HfTiGe2O8 (#71) / r²SCAN+rVV10 / mean atomic volume: 10.4 Å^3/atom
Ge2BiSb3Te8 (P1), neutral Cu interstitial, 28-atom cell / GGA-PBEsol / maximum host-atom displacement Δr_max: 0.500 Å
TaNbAsP (#44) / GGA-PBE / mean density of states in a window of roughly ±0.2 eV centred on E_F: 0.141 states/eV per atom
GeSiC (P3m1), (11-20) surface, 6.6 Å film / GGA-PBEsol / γ_surf: 1.20 J m⁻²